Calculated properties

GGA-PBEsol gives hexagonal Ca2Pd3Sb(10-10) [P63/mmc] (4.8 Å film) a calculated band-gap energy of 0.0 eV.